First-principles data

1. ZrNbN₂ (#156): WC density of states at the Fermi level 0.833 states/eV per atom, mean magnitude of the group velocity on the Fermi surface 2.616 10⁵ m/s